With r²SCAN, we obtain for the (11$\bar{2}$0) facet of hcp lutetium (t$_{film}$ = 8.6 Å) a surface formation energy of 1.23 J m⁻².

Calculations on the (1 0 0) facet of tetragonal Ga$_2$InP$_3$ in I$\bar{4}$m2, no. 119 (t$_{film}$ = 5.9 Å) with PBEsol yield a surface formation energy of 0.84 J m⁻².